{"formula": "non-crystalline In-Zn oxide of metal composition In:Zn = 5:1", "case": "H on metal at interstitial H (charge -1)", "xc": "r²SCAN", "remark": "such values missed their lab check, which had only other elements; a learned potential made the glass; some sites aren't minima in HSE06; some sites include a lasting rearrangement of the glass; most sites probably have a lower form", "size of the quadrupole coupling C_Q of ²H (mean over 30 sites) [MHz]": 0.052, "size of the quadrupole coupling C_Q of ²H (lowest of 30 sites) [MHz]": 0.027, "size of the quadrupole coupling C_Q of ²H (highest of 30 sites) [MHz]": 0.099, "scatter (1σ) of the size of the quadrupole coupling C_Q of ²H (over 30 sites) [MHz]": 0.017, "size of the quadrupole coupling C_Q of ²H (mean over the 17 sites where it's bonded to 2 In) [MHz]": 0.055, "size of the quadrupole coupling C_Q of ²H (mean over the 5 sites where it's bonded to 3 In) [MHz]": 0.048}
{"formula": "a-In–Ga–Zn–O with cation ratio In:Ga:Zn = 3:1:1", "case": "H on metal at an O vacancy holding two H (charge 0)", "xc": "LAK on r2SCAN geometries", "remark": "such values missed their lab check, which had only other elements; a learned potential made the glass; some sites aren't minima in HSE06; some sites include a lasting rearrangement of the glass", "size of the quadrupole coupling C_Q of ²H (mean over 16 sites) [MHz]": 0.067, "size of the quadrupole coupling C_Q of ²H (lowest of 16 sites) [MHz]": 0.050, "size of the quadrupole coupling C_Q of ²H (highest of 16 sites) [MHz]": 0.090, "scatter (1σ) of the size of the quadrupole coupling C_Q of ²H (over 16 sites) [MHz]": 0.012, "size of the quadrupole coupling C_Q of ²H (mean over the 3 sites where it's bonded to 1 In and 1 Ga) [MHz]": 0.079, "size of the quadrupole coupling C_Q of ²H (mean over the 6 sites where it's bonded to 1 In and 1 Zn) [MHz]": 0.064}
{"formula": "a-In–Ga–Zn–O with cation ratio In:Ga:Zn = 1:1:4", "case": "hydroxyl's H at interstitial H (charge -1; with two electrons trapped on metals)", "xc": "HSE06 on r2SCAN geometries", "remark": "such values missed their lab check, which had only other elements; a learned potential made the glass; most sites may ionize in a larger cell; some sites aren't minima in HSE06; some sites include a lasting rearrangement of the glass; most sites are probably less stable than at charge +1", "size of the quadrupole coupling C_Q of ²H (mean over 26 sites) [MHz]": 0.241, "size of the quadrupole coupling C_Q of ²H (lowest of 26 sites) [MHz]": 0.142, "size of the quadrupole coupling C_Q of ²H (highest of 26 sites) [MHz]": 0.314, "scatter (1σ) of the size of the quadrupole coupling C_Q of ²H (over 26 sites) [MHz]": 0.050, "size of the quadrupole coupling C_Q of ²H (mean over the 5 sites where its O is bonded to 1 Ga and 2 Zn) [MHz]": 0.236, "size of the quadrupole coupling C_Q of ²H (mean over the 3 sites where its O is bonded to 1 In and 1 Zn) [MHz]": 0.249}
{"formula": "amorphous In-Ga-Zn oxide (In:Ga:Zn = 2:3:1)", "case": "hydroxyl's H at interstitial H (charge +1)", "xc": "r²SCAN", "remark": "such values missed their lab check, which had only other elements; a learned potential made the glass; some sites aren't minima in HSE06; some sites include a lasting rearrangement of the glass", "size of the quadrupole coupling C_Q of ²H (mean over 34 sites) [MHz]": 0.239, "size of the quadrupole coupling C_Q of ²H (lowest of 34 sites) [MHz]": 0.143, "size of the quadrupole coupling C_Q of ²H (highest of 34 sites) [MHz]": 0.285, "scatter (1σ) of the size of the quadrupole coupling C_Q of ²H (over 34 sites) [MHz]": 0.038, "size of the quadrupole coupling C_Q of ²H (mean over the 4 sites where its O is bonded to 2 Ga) [MHz]": 0.252, "size of the quadrupole coupling C_Q of ²H (mean over the 3 sites where its O is bonded to 2 In and 1 Zn) [MHz]": 0.232}
{"formula": "a-In–Ga–Zn–O with cation ratio In:Ga:Zn = 1:2:1", "case": "H on metal at an O vacancy holding one H (charge -1; with two electrons trapped on metals)", "xc": "r²SCAN", "remark": "such values missed their lab check, which had only other elements; a learned potential made the glass; some sites may ionize in a larger cell; some sites aren't minima in HSE06; some sites include a lasting rearrangement of the glass; most sites are probably less stable than at charge +1", "size of the quadrupole coupling C_Q of ²H (mean over 28 sites) [MHz]": 0.069, "size of the quadrupole coupling C_Q of ²H (lowest of 28 sites) [MHz]": 0.029, "size of the quadrupole coupling C_Q of ²H (highest of 28 sites) [MHz]": 0.089, "scatter (1σ) of the size of the quadrupole coupling C_Q of ²H (over 28 sites) [MHz]": 0.015, "size of the quadrupole coupling C_Q of ²H (mean over the 4 sites where it's bonded to 1 Ga) [MHz]": 0.078, "size of the quadrupole coupling C_Q of ²H (mean over the 5 sites where it's bonded to 2 Ga) [MHz]": 0.078}
{"formula": "non-crystalline Ga-Zn oxide of metal composition Ga:Zn = 1:5", "case": "H on metal at an O vacancy holding two H (charge +2)", "xc": "HSE06 on r2SCAN geometries", "remark": "such values missed their lab check, which had only other elements; a learned potential made the glass; some sites include a lasting rearrangement of the glass", "size of the quadrupole coupling C_Q of ²H (mean over 7 sites) [MHz]": 0.058, "size of the quadrupole coupling C_Q of ²H (lowest of 7 sites) [MHz]": 0.041, "size of the quadrupole coupling C_Q of ²H (highest of 7 sites) [MHz]": 0.074, "scatter (1σ) of the size of the quadrupole coupling C_Q of ²H (over 7 sites) [MHz]": 0.013, "size of the quadrupole coupling C_Q of ²H (mean over the 4 sites where it's bonded to 1 Ga and 1 Zn) [MHz]": 0.068, "size of the quadrupole coupling C_Q of ²H (mean over the 3 sites where it's bonded to 2 Zn) [MHz]": 0.045}
{"formula": "non-crystalline In-Ga oxide of metal composition In:Ga = 2:1", "case": "hydroxyl's H at interstitial H (charge -1; with two electrons trapped on metals)", "xc": "r²SCAN", "remark": "such values missed their lab check, which had only other elements; a learned potential made the glass; most sites may ionize in a larger cell; some sites aren't minima in HSE06; some sites include a lasting rearrangement of the glass; most sites are probably less stable than at charge +1", "size of the quadrupole coupling C_Q of ²H (mean over the 14 sites where its O is bonded to 3 In) [MHz]": 0.236, "size of the quadrupole coupling C_Q of ²H (mean over the 4 sites where its O is bonded to 1 In and 1 Ga) [MHz]": 0.246}
{"formula": "amorphous In-Ga-Zn oxide (In:Ga:Zn = 10:1:1)", "case": "H on metal at interstitial H (charge -1)", "xc": "LAK on r2SCAN geometries", "remark": "such values missed their lab check, which had only other elements; a learned potential made the glass; some sites aren't minima in HSE06; some sites include a lasting rearrangement of the glass; most sites probably have a lower form", "size of the quadrupole coupling C_Q of ²H (mean over 28 sites) [MHz]": 0.052, "size of the quadrupole coupling C_Q of ²H (lowest of 28 sites) [MHz]": 0.021, "size of the quadrupole coupling C_Q of ²H (highest of 28 sites) [MHz]": 0.099, "scatter (1σ) of the size of the quadrupole coupling C_Q of ²H (over 28 sites) [MHz]": 0.018, "size of the quadrupole coupling C_Q of ²H (mean over the 5 sites where it's bonded to 1 In) [MHz]": 0.054, "size of the quadrupole coupling C_Q of ²H (mean over the 16 sites where it's bonded to 2 In) [MHz]": 0.053}